Simulation summary

cubic Mo (molybdenum) (Im-3m), Mo-site Sn impurity at the mixed dislocation (b = 1/2⟨111⟩, character angle 71°), b = 1/2⟨111⟩, ξ ∥ ⟨111⟩, (110) glide plane, defect repeated periodically every 8.1 Å along the line
functional: DFT (PBEsol)
distance from Sn to its nearest atom (at the core): 2.75 Å
Löwdin charge of Sn (at the core): -0.38 e
distance of its best site from the core's centre: 2.3 Å
excess Voronoi volume of its best site in the clean core: 12.4 %

β-Si3N4(0001) surface terminated with 6.0 OH nm⁻² and 6.0 NH nm⁻², reaction O-H* + Ru(acac)3 → O-Ru(acac)2* + Hacac (Ru(acac)3 = tris(acetylacetonato)ruthenium), 1.50 nm² slab cell, gas phase at 10 Pa
functional: transition-state theory on r²SCAN+rVV10
remark: this method missed its lab check on sticking probabilities; a lower, reacted state exists; the saddle covers only part of the step; the slab has a lower form
Arrhenius activation energy of the reaction from the adsorbed state (250 °C): 1.03 eV
log10 of the prefactor of the reaction from the adsorbed state in s⁻¹ (250 °C): 11.9
log10 of the rate constant of the reaction from the adsorbed state in s⁻¹ (250 °C): 2.0
log10 of the reverse rate constant in s⁻¹ (250 °C): 4.2
log10 of the reaction probability per collision (250 °C): -9.4

dissociative attachment process e + NbO2Br → O⁻ + NbOBr in the gas phase
functional: ωB97M-V//ωB97X-D3(BJ)
remark: not checked against measurements; unsure, as CCSD(T) disagrees
thermochemical threshold energy at 0 K: 5.10 eV

originally bare (0001) face of alpha-Al2O3 with 2.9 oxygen atoms removed per square nanometer and 2 Cl put in place of each, 1.37 nm² surface cell
functional: RPBE//r²SCAN+rVV10
shift of the vacuum level from the unmodified surface (against the potential deep in the slab): 2.61 eV

free-standing α-PbO2-type (Pbcn) TiO2(001) slab with 7 cation layers, clean slab, indexed to a 4.5 × 5.5 × 4.9 Å bulk cell
functional: r²SCAN+rVV10
remark: not checked against measurements
surface energy (mean of both faces): 1.56 J/m2
magnitude of the difference between its faces' vacuum levels: 0.00 eV

gas-phase reaction CH2Br2 → CHBr2 + H
functional: r²SCAN-D4//PBE0-D3(BJ)
bond dissociation enthalpy at 298 K: 383.8 kJ/mol

bare TiN(100), reaction nPrCOOH → C4H7O2* + H* (by O-H scission, with the H going to the surface's N; nPrCOOH = butanoic acid), 1.16 nm² cell, gas at 10 Pa
functional: transition-state theory on rev-vdW-DF2//r²SCAN+rVV10
remark: this method missed its lab check on sticking probabilities; the product can fall back, so it assumes a further step that takes 1 s; the saddle may be that of another motion
log10 of the net rate per site in s⁻¹, ignoring competing reactions (150 °C): 4.3
log10 of the net rate per site in s⁻¹, ignoring competing reactions (250 °C): 1.3
log10 of the net rate per site in s⁻¹, ignoring competing reactions (350 °C): -1.1
log10 of the net rate per site in s⁻¹, ignoring competing reactions (450 °C): -2.9

zincblende GeSi (F-43m), substitutional aluminum on the silicon site, ordered cell, defect charge -1, defect density 1e20 cm⁻³, relaxation time approximation at 300 K, scattering by free carriers not included
functional: PBEsol (partly with r²SCAN force constants) + T-matrix and Boltzmann transport
remark: the same calculation in r2SCAN missed its lab check on dopants that give free carriers; the change in the bonds probably reaches beyond the atoms calculated; the real, disordered material conducts heat much less well
phonon frequency (below which 50% of the heat is carried): 1.7 THz
phonon mean free path (below which 50% of the heat is carried): 920 nm